Computed values

| Compound | Symmetry | Case | Functional | Remark | Result |
|---|---|---|---|---|---|
| Ti13Ir4Pd15N6 | Pm-3m | (210) surface | GGA-PBEsol | - | surface energy 2.44 J/m2 |
| ScRhZrRuTe2 | R3m | (11-20) surface | RPBE | on (11−20), C next to Ru, H to Ru and Sc | energy of CH4's fragments side by side in RPBE 0.08 eV |